First-principles data

Sn3Ge4C in P3m1, (11-20) surface, 6.1 Å film / PBEsol / work function φ: 4.31 eV
(11-20)-oriented Nb4GeC2Sb surface in P-6m2, no. 187, film thickness 6.5 Å / r2SCAN / work function φ: 4.06 eV
CrTaC2 in P4/mmm, (110) surface, 10.8 Å film / HISS (remark: doubtful) / work function φ: 4.47 eV
Sc3Ga2N5, (001) film, about 8 Å thick ({110} on the underlying cubic axes), with As for the outermost N / HSE06 (remark: doubtful: this k-mesh is coarse for a metal) / work function φ: 4.48 eV
IrSF in P3m1, no. 156, nanosheet, 4-layer / rev-vdW-DF2 (remark: doubtful) / work function φ: 4.08 eV
(10-10)-oriented Sc3Rh4Cu surface in R-3m, no. 166, film thickness 5.1 Å / r2SCAN / work function φ: 3.76 eV
SbSe2, substitutional bismuth on the antimony site in a sheet, sublattice concentration 1/12 / TASK / work function φ: 5.34 eV
(100)-oriented AuAl surface in Pnma, no. 62, film thickness 12.4 Å / HSE06 / work function φ: 4.33 eV
(100)-oriented CaRuRhC2 surface in I-4m2, no. 119, film thickness 7.4 Å / r2SCAN+SOC / work function φ: 4.56 eV
(101)-oriented Y5Sn3 surface in I4/mcm, no. 140, film thickness 13.5 Å / LDA / work function φ: 3.59 eV
FeAuSb4 in P21/c, (010) surface, 6.4 Å film / r2SCAN (remark: doubtful) / work function φ: 4.58 eV
Pd2B in Pnnm, (001) surface, 7.8 Å film / LDA / work function φ: 5.33 eV
(010)-oriented Sc2ZrCoCu2Al3 surface in Amm2, no. 38, film thickness 11.3 Å / PBEsol / work function φ: 3.41 eV
(11-20)-oriented SrCaRhGa surface in R3m, no. 160, film thickness 4.3 Å / PBEsol / work function φ: 2.69 eV
(101)-oriented VNi8 surface in I4/mmm, no. 139, film thickness 9.4 Å / r2SCAN (remark: doubtful) / work function φ: 4.68 eV
Nb2Rh in I4/mcm, (101) surface, 4.0 Å film / r2SCAN / work function φ: 4.12 eV
(11-20)-oriented MgZnGa surface in P-6m2, no. 187, film thickness 13.0 Å / r2SCAN / work function φ: 4.30 eV
Ta2MoMn in P4/mmm, (110) surface, 8.8 Å film / HSE06 / work function φ: 4.66 eV
Hf2NiC in Cmcm, (110) surface, 16.4 Å film / LDA / work function φ: 3.65 eV
(10-11)-oriented Ti2N surface in P-31m, no. 162, film thickness 12.9 Å / HISS / work function φ: 2.81 eV
(101)-oriented Fe2Si surface in P4/mmm, no. 123, film thickness 10.5 Å / BEEF-vdW / work function φ: 4.63 eV
LaYAuZn in P4mm, (110) surface, 7.7 Å film / r2SCAN+SOC / work function φ: 3.25 eV
(11-20)-oriented Co3PtCu3 surface in R3m, no. 160, film thickness 3.8 Å / PBEsol / work function φ: 4.78 eV
(11-20)-oriented Hf2WTiC4 surface in R3m, no. 160, film thickness 4.7 Å / PBEsol / work function φ: 3.92 eV